Formula & System & Functional & Remark & ¹¹⁵In nuclear quadrupole coupling constant (C_Q) [MHz] \\
\hline
low-density amorphous InGaZnO$_{4}$ (5.53 g/cm³) & In atom (bonded to 6 O at 2.12 to 2.24 Å), quenched, defect-free, sample ID 3 & r²SCAN with semicore states & such values missed their lab check, which had only other elements; a learned potential made the glass & -121 \\
amorphous In-Ga-Zn oxide (In:Ga:Zn = 2:2:1) & In atom (bonded to 6 O at 2.12 to 2.34 Å), defect-free, quenched sample 6 & r²SCAN with semicore states & such values missed their lab check, which had only other elements; a learned potential made the glass & -161 \\
amorphous In-Zn oxide (In:Zn = 5:1) & In atom (bonded to 5 O at 2.07 to 2.23 Å), defect-free, quenched sample 1 & r²SCAN with semicore states & such values missed their lab check, which had only other elements; a learned potential made the glass & 180 \\
amorphous In$_{2}$O$_{3}$ & In atom (bonded to 5 O at 2.05 to 2.23 Å), quenched, defect-free, sample ID 3 & r²SCAN with semicore states & such values missed their lab check, which had only other elements; a learned potential made the glass & 130 \\